Computed values

Calculations on a Zn atom (bonded to 4 O; 3.94 Å from the defect) at an O vacancy (charge 0; the missing O was bonded to 1 In, 1 Ga and 2 Zn; nearest metals Ga at 1.7 Å, In at 1.8 Å, Zn at 2.5 Å, Zn at 2.6 Å and Ga at 3.4 Å) in melt-quenched amorphous InGaZnO₄ (quench rate 270 K/ps) with HSE06 on r²SCAN geometries (remark: such values missed their lab check; a learned potential made the glass) yield a ⁶⁷Zn NQCC (C_Q) of -26.1 MHz.